Compound, Symmetry, Theory, Result
MgZr2Pd3, P-3m1, DFT (r2SCAN), minimum magnesium–palladium bond distance d_min 2.78 Å; minimum zirconium–palladium bond distance d_min 2.81 Å
FrVOF3, Pbam, r2SCAN+U, minimum vanadium–oxygen bond distance d_min 1.60 Å; minimum vanadium–fluorine bond distance d_min 1.88 Å; minimum francium–fluorine bond distance d_min 3.14 Å
K2Hf2O5, Pnna, DFT (r2SCAN), minimum hafnium–oxygen bond distance d_min 2.01 Å; minimum potassium–oxygen bond distance d_min 2.55 Å
Fe2RhPd, P4/mmm, DFT (r2SCAN), minimum iron–palladium bond distance d_min 2.63 Å; minimum iron–rhodium bond distance d_min 2.63 Å